According to rev-vdW-DF2, substitutional Pd at the Zr site 1.1 Å below the Si-terminated ZrSi2(021) surface (in the c < a < b setting) has a Pd z-coordinate relative to the top atoms of the clean slab (positive towards vacuum) of -1.51 Å, an off-site displacement of Pd of 0.49 Å, a shortest Pd–Si distance of 2.44 Å, a q_Bader(Pd) of -0.59 e and a greatest distance moved by a host atom of 0.40 Å.
According to LDA on r2SCAN+rVV10 geometries, a short-circuited metal-insulator-metal stack (metal: Mo(110), insulator: wurtzite Al0.67Sc0.33N(0001)) (8 cation planes thick, ordered alloy with zigzag chains of the rarer cation, bcc Mo strained to fit the film, abrupt single-domain model, with W in place of the metal of the electrode's first plane at its top interface) (remark: not checked against measurements; such voltages were far off in lab checks, mostly with the wrong sign) has a top-minus-bottom electron barrier asymmetry at D = 0, expressed as a voltage of -0.01 V.
According to optB88-vdW//rev-vdW-DF2, the reaction Ir(hfac)(CO)2* + H* → Ir(CO)2* + Hhfac* on Ir(100) (Hhfac: hexafluoroacetylacetone (enol), hfac: hexafluoroacetylacetonate) (remark: the same calculation in rev-vdW-DF2 missed its lab check; the saddle is only one stage's, and another may be higher; the barrier may be too low, as DFT didn't follow the whole path; DFT didn't follow the whole path) has an activation energy relative to the separately adsorbed reactants of 0.91 eV.
At the PBEsol on HSE06 geometries level, an oxygen divacancy (Vac(O)–Vac(O)) in ZrSiO4 [#141] (charge -1, spin 1/2, about C2 symmetry, nucleus: Zr with 6 O at 2.23 to 2.32 Å, with the most spin) (remark: hardly checked against measurements for such a metal; this charge is never the stable one; much of the isotropic part may be the PAW potential's error; the isotropic part is numerically unsure by about 3 MHz; the orbital term is left out, and may be large; the isotropic part lacks core polarization) shows an isotropic component of the ⁹¹Zr hyperfine tensor of 75.7 MHz.
At the PBEsol on HSE06 geometries level, the Mg-P pair (Mg(Si)–P(Si)) in 4H-SiC (4H polytype, charge 0, spin 1/2, on the quasi-cubic site of Si and the quasi-cubic site of Si, about C1 symmetry, nucleus: Si with 4 C at 1.85 to 1.91 Å, 1.85 Å from the atom with the most spin) shows an integrated spin magnetization in the atom's Voronoi volume of 0.008 electrons.
At the r2SCAN meta-GGA level, SiGe (F-43m) with N on 0.926% of the Ge sites (2.2×10²⁰ cm⁻³) (ordered alloy, periodic array of neutral dopants, at the undoped r2SCAN lattice, a competing form, site symmetry -43m) (remark: not checked against measurements) shows an energy with respect to the energetically favoured geometry of site symmetry 3m of 0.42 eV, an average distance from N to its nearest neighbors of 2.038 Å and a N off-center displacement of 0.00 Å.
At the harmonic transition-state theory on RPBE//rev-vdW-DF2 level, the reaction Hf(N(CH3)2)3(Cp)* → Hf(cyclo[CCHCHCHCH])(N(CH3)2)3* + H* on Hf/N-terminated HfN(100) shows a log10 of the reactive sticking coefficient at 300 °C of -21.3.
According to PBEsol on rescaled r2SCAN geometries, a free-standing 0.98 nm diameter [001] nanowire of Cu3Al [Pmmn] (with the a axis shorter than b, 28 atoms per repeat, as Al7Cu21) (remark: not checked against measurements) has an energy per atom relative to the bulk crystal at 0 K of 0.589 eV/atom and a surface excess energy based on nominal area at 0 K of 1.93 J/m^2.
At the binary-encounter-Bethe (BEB) theory on Hartree-Fock orbitals with an ωB97M-V threshold level, gaseous SiH(NH2)2 (name: diamidohydridosilicon) (remark: this method missed its lab check) shows a peak total electron-impact ionisation cross-section of 8.86 Å².
At the BEEF-vdW on rev-vdW-DF2 geometries level, an ordered monolayer of the alcohol C4H10O (R-OH → RO* + H*, R = butyl, H* on a surface anion) on bare RuO2(110) surface (molecules packed at 2.55 per nm², 1 to a cell) (remark: not checked against measurements; r2SCAN+rVV10's magnetism here may be an artefact) shows a substrate workfunction (WF) before SAM deposition of 5.78 eV.
According to harmonic transition-state theory on rev-vdW-DF2, the dissociation of adsorbed SiH2Cl2 into adsorbed SiH2Cl and Cl on the I-covered, Si-terminated TaSi2(10-12) surface (6.5 I nm⁻²) (periodic surface cell of 1.53 square nanometres) (remark: this method missed its lab check on clean surfaces' barriers; the surface itself rearranges; an adsorbed state may be short-lived; the layer rearranges into a higher form than its reference, and a lower one may exist; the search may have missed a lower arrangement of the layer) has a lg(k_rev/s⁻¹) at 300 °C, site-normalised, unit coverages of 6.9.
According to rev-vdW-DF2, the transition state for O diffusion into W(100) (oxygen coverage 1.2 nm⁻², connecting the most favorable sites on the surface and at most 2.15 Å beneath it) has a lower frequency of the two O modes orthogonal to the reaction coordinate in a rigid host of 569 1/cm and a higher of the two O vibrational frequencies perpendicular to the path (host atoms fixed) of 744 1/cm.
At the RPBE//r2SCAN+rVV10 level, a neutral C atom on P's site in clean InP(111)A-2×2 (1.80 nm² cell) (remark: r2SCAN+rVV10 missed its lab check; a carrier lies partly on the slab's underside) shows a ΔE_seg from atomic layer 6 to a threefold site of atomic layer 2 (top layer = 1), negative if favourable of 0.25 eV and a segregation energy from layer 6 to layer 4, negative if favorable of 0.09 eV.
At the HSE06 on r2SCAN geometries level, an In atom (bonded to 5 O; 3.96 Å from the defect) at an O vacancy (charge 0; the missing O was bonded to 2 In and 2 Ga; nearest metals In at 1.9 Å, Ga at 2.1 Å, Ga at 2.2 Å, In at 2.4 Å and Zn at 2.9 Å) in a-InGaZnO (In:Ga:Zn = 2:1:2) (remark: such values missed their lab check, which had only other elements; a learned potential made the glass; it may ionize in a larger cell) shows a ¹¹⁵In C_Q of 191 MHz.
According to r2SCAN meta-GGA, an extra Zn atom in amorphous Ni60Nb40 (relaxed from the largest voids, mean over sites) (remark: a learned potential made the glass) has a Zn Bader charge at the local minimum of -0.22 e, a Bader volume of Zn at rest of 12.8 Å3, a magnetic moment of Zn at rest of 0 μ_B and a dNN of Zn at its relaxed site of 2.34 Å.
According to r2SCAN ΔSCF, an O atom (neighbours Ga at 1.89 Å (which has 5 O), Ga at 1.97 Å (5 O), Zn at 2.03 Å (4 O), In at 2.29 Å (5 O); 3.65 Å from the defect) at interstitial H (charge -1; as H on metal; nearest metals Ga at 1.8 Å, In at 1.9 Å, Ga at 2.2 Å, Ga at 3.2 Å and Ga at 3.3 Å) in a-InGaZnO (In:Ga:Zn = 1:4:1) (remark: not checked against measurements; a learned potential made the glass; usually not the lowest form at this charge; includes a lasting rearrangement of the glass; without the cell's charged background, about 0.2 eV higher per unit of positive charge) has an O 1s chemical shift in binding energy, referenced to the average of all O sites in the defect-free film of -0.68 eV.
According to PBEsol on HSE06 geometries, Mg on Hf's site next to Ta on Hf's site in HfO2 [Pca21] (charge 0, spin 1/2, about C1 symmetry, nucleus: O with 2 Hf at 1.99 to 2.08 Å and 1 Mg at 2.14 Å, 2.66 Å from the atom with the most spin) (remark: this charge is never the stable one; the electron may be partly the host's own) has an isotropic ¹⁷O HFCC of -5.50 MHz, an axial component of the ¹⁷O hyperfine tensor, (A∥ − A_iso)/2 of -14.6 MHz, an electric quadrupole interaction constant eQV_zz/h of O-17 of -0.31 MHz and an integrated spin magnetization in the atom's Voronoi volume of 0.094 electrons.
At the optB88-vdW//rev-vdW-DF2 level, atomic I coadsorbed with Cp on Ru(0001) (Cp preadsorbed at 1.9 per nm²) (periodic surface cell of 1.59 square nanometres) (remark: the same calculation in rev-vdW-DF2 missed its lab check on clean surfaces; the clean surface's cell may differ in width) shows a ΔE_ads relative to the clean surface (positive = weaker adsorption) of 0.14 eV.
At the HSE06 hybrid DFT level, interstitial H near the β-Ga2O3(-201)/a-Al2O3 interface (0.2 Å into the β-Ga2O3 from interface 1, bonded to 1 O at charge +1, bonded to 3 Al at charge -1) (remark: one site in one model; one charge is only metastable; its depth differs with its charge; this method missed its lab check; includes rebonding) shows a mass-weighted displacement ΔQ between charge states +1 and -1 of 6.2 amu^½ Å.
At the RPBE on r2SCAN geometries level, dissolved Li in TiSi [#62] (rich limits from the elemental reference phases or the onset of spontaneous vacancy formation, neglecting secondary compound phases) (remark: the same calculation in r2SCAN missed its lab check) shows a Q (V_Si mechanism, equilibrium, Ti-rich, from the most stable site) of 3.43 eV and a Si-rich equilibrium activation enthalpy of diffusion via V_Si, with its most stable site as the zero of energy of 6.44 eV.
According to r2SCAN on r2SCAN+rVV10 geometries, a C atom (bonded to H and 2 C, and to Co of the surface; C-C 1.43 to 1.44 Å, C-surface Co 2.36 Å; one of 2 alike) of intact adsorbed PhSH on bare Co(0001) (coverage 1.19 per nm²) (remark: at best metastable, as a reacted form is lower) has a ground-state partial charge on C from Bader analysis of -0.23 e, a QTAIM charge of C in the presence of the core hole, including the hole's charge of -1.23 e and an increase in the adsorbate's Bader electron population with the core hole (an overestimate of the charge transfer) of 0.87.
At the PBEsol on HSE06 geometries level, the Al-Al pair (Al(Zr)–Al(Zr)) in ordered Hf0.5Zr0.5O2 [#7] (polar orthorhombic phase, Hf and Zr in alternate (001) planes, charge -1, spin 1/2, about C1 symmetry, nucleus: Zr with 7 O at 2.04 to 2.32 Å, 3.55 Å from the atom with the most spin) (remark: this charge is never the stable one; the isotropic part is numerically unsure by about 3 MHz; the isotropic part lacks core polarization) shows an isotropic component of the ⁹¹Zr hyperfine tensor of 5.26 MHz.
At the r2SCAN+rVV10 level, charge-compensated Al-doped tetragonal ZrO2 (P42/nmc) with Al on 12.5% of cation sites and vacancies on 3.12% of O sites (epitaxially strained to the (001) plane of the polar phase at +2% biaxial strain, in its own lowest-energy orientation, single Zr28Al4O62 SQS) (remark: the tetragonal cell is distorted, and is tetragonal only on average) shows a mass per unit volume of 5.485 g/cc and an effective polar optical phonon frequency of 272 1/cm.
At the PBEsol + non-self-consistent spin-orbit coupling level, a free-standing 1.13 nm thick (111) film of Pt [#225] (slab of 5 atomic layers, ordered F adlayer (7.5 atoms/nm²) on the top surface, 300 K, transport along [10-1]) (remark: not checked against measurements) shows a ballistic conductance per unit width at E − EF = -0.2 eV of 18.8 G₀/nm, a ballistic conductance per unit width at E − EF = -0.1 eV of 19.8 G₀/nm, a ballistic conductance per unit width at E − EF = +0.1 eV of 15.5 G₀/nm and a ballistic conductance per unit width at E − EF = +0.2 eV of 13.8 G₀/nm.
According to r2SCAN+rVV10, a bilayer of ZrSSe (S-Zr-Se from the bottom) with its upper layer shifted 5/6 of the cell's long diagonal from AbC CbA stacking (sites lettered from the bottom, anions in capitals, AbC AcB is at 1/3) (remark: not checked against measurements) has a relative stacking energy (AbC AcB set to zero) of 37.36 meV per unit cell, a spacing of the atomic planes bounding the van der Waals gap of 3.407 Å and a dipole potential step (upper vacuum relative to lower vacuum) of -158.2 mV.
At the DD-PBE0 on HSE06 geometries level, the Ti-H pair (Ti(Mg)–H(i)) in rocksalt MgO (charge -1, spin 1, about C3v symmetry, nucleus: H with 1 Ti at 1.69 Å and 3 Mg at 1.79 Å, part of the defect, 1.69 Å from the atom with the most spin) shows an isotropic ¹H HFCC a_iso of -21.9 MHz, an axial component b of the ¹H hyperfine tensor (with A∥ = a + 2b) of 11.3 MHz and an integrated spin magnetization in the atom's Voronoi volume of 0.055 electrons.
According to r2SCAN+rVV10, Pca2₁ Hf0.5Zr0.5O2 with 6.25% La on cation sites and 3.12% H on anion sites (fully relaxed Hf15Zr15La2O62H2 supercell, one special quasi-random structure) (remark: not checked against measurements) has a unit-cell dimension a of 5.275 Å, a lattice constant b of 5.070 Å and a c-axis length of 5.099 Å.
At the ωB97M-V/C-PCM//B3LYP-D4 level, the aqueous reaction of the F⁻ ion with B(OH)2-OSi(OH)3 (a cluster representing borosilicate glass) that breaks the B-O bond (microsolvated by 4 extra waters, 1 mol/L etchant, associative route) (remark: this method missed its lab check) shows a Δ‡G at 25 °C (greatest increase from the reactants or any preceding local minimum) of 62.0 kJ mol⁻¹ and a log10(k_Eyring/s⁻¹) per bond at 25 °C with 1 mol/L etchant of 1.9.
According to CCSD(T)//ωB97X-D3(BJ), the gas-phase dissociation FeCpH(CO) → FeCp(CO) + H (remark: not checked against measurements; some of this molecule's thresholds have a large triples correction) has a bond dissociation energy (BDE) at 0 K of 2.37 eV.
At the level of a mean-field microkinetic model on r2SCAN+rVV10//rev-vdW-DF2 (worse than guessing on published processes), Ni deposition on an Ni(111) substrate by thermal ALD with sequential exposures to NiCl2 and then NH3 (doses: 10 Pa for 2 s then 100 Pa for 10 s, with 5 s purges) (remark: this model missed its lab check; growth may be false or begin too cold, as the functionals may put it too far downhill; saturation is unsure, as dense layers rebuild the surface; no growth of Ni, with solid NiCl2 favoured) shows a net growth per cycle (GPC) of Ni at 100 °C of 0.00 atoms/nm² and a net growth per cycle (GPC) of Ni at 200 °C of 0.00 atoms/nm².
At the r2SCAN meta-GGA level, the N-Na pair (N(O)–Na(Zn)) in wurtzite ZnO [#186] (charge +4, C1 symmetry, local vibrational mode: the 5th highest of 5 found about its light atoms, in a phonon gap) (remark: its lab check passed, but had no case like this; further local modes may be missing) shows an isotopic shift in harmonic frequency on replacing the defect's ¹⁴N with ¹⁵N of -2.8 1/cm.
According to r2SCAN+rVV10, a single Mn adatom on bare InP(110) (remark: the adatom is metastable, as it's lower once it enters or rearranges the surface) has a shortest adatom–P bond length at the global-minimum site of 2.59 Å, a vertical distance above the outermost atom of the clean surface, at the minimum-energy site of 0.27 Å, a Bader charge in the most favourable adsorption site of 0.82 e and an absolute value of the Hirshfeld-projected spin moment on the adatom, most stable site of 4.59 μ_B.